{"formula": "cupric sulfide", "sg": "C2/c", "xc": "BEEF-vdW", "remark": "doubtful: it relaxed to a cell whose proportions differ from the given one's by over 8%", "density of electronic states g(E) within roughly 0.4 eV on either side of the Fermi level [states/eV per atom]": 0.407}
{"formula": "Hf3In4PbTe4", "sg": "Pm", "xc": "rVV10", "density of electronic states g(E) within roughly 0.4 eV on either side of the Fermi level [states/eV per atom]": 0.566}
{"formula": "Zr4Ni5Ag3Sn4", "sg": "P-43m", "xc": "DFT-HSE06", "density of electronic states g(E) within roughly 0.4 eV on either side of the Fermi level [states/eV per atom]": 0.262}
{"formula": "FeIr2Zn", "sg": "P4/mmm", "case": "+3% biaxial strain in the (001) plane, other dimensions held", "xc": "r2SCAN+SOC", "density of electronic states g(E) within roughly 0.4 eV on either side of the Fermi level [states/eV per atom]": 0.727, "maximum local spin moment [Bohr magnetons]": 3.101, "largest magnitude of the atomic orbital moment μ_L [Bohr magnetons]": 0.093}